Mn4PbSeTe4 [#160] was studied in DFT-PBEsol, where its density equals 5.407 g/cm³, its mean distance to the nearest neighbour equals 2.670 Å, its lattice constant a equals 4.349 Å, its lattice constant c equals 57.18 Å and its mean distance from the Mn site to its 4 nearest neighbours equals 2.655 Å. Within DFT-PBEsol, FeCo3PdNi3 [P-4m2] is found to have a net magnetic moment of 1.22 μB per atom.